Calculated properties

clean W(110), surface W atom (bonded to 10 W, and to N of the adsorbate; 0.1 Å above the adsorbate-free surface's top heavy atom) beside intact adsorbed trimethyl(pyrrolidino)silane, coverage 0.88 per nm² by r2SCAN+rVV10 -> shortest bond length W-W 2.75 Å, longest bond length W-W 3.20 Å, bond length W-N (to the adsorbate) 2.48 Å